DFT results

Ge(001)-(2×1) with no spectator adsorbates around the reaction site, reaction NH2* → NH* + H* (decomposition of an adsorbed fragment; the group's H moves to a surface Ge atom that is two bonds from its site, and its N atom bonds to a surface Ge atom that is bonded to its site) at neighbouring atoms of two dimers in one row (Ge-NH2 and Ge-H), 2.56 nm² surface cell; r2SCAN+rVV10 (remark: a state with two lone dangling bonds may have a lower, spin-polarized form; its electronic state is in doubt); d(H-Ge) of the new bond, product 1.54 Å; d(N-Ge) of the new bond, product 1.89 Å